First-principles data

r²SCAN ΔSCF on r²SCAN+rVV10 geometries gives a C atom (bonded to 3 C) of intact adsorbed Pt(MeCp)Me3 on Si(100)-p(2×2) (clean, buckled dimers) (at a coverage of 0.85/nm²) (remark: not checked against measurements; partly dissociated, with a bond stretched by over 18%; at best metastable, as a reacted form is lower) an initial-state part of the C 1s shift (relative to C bonded to 3 C and Pt in gaseous Pt(MeCp)Me3) of 0.19 eV.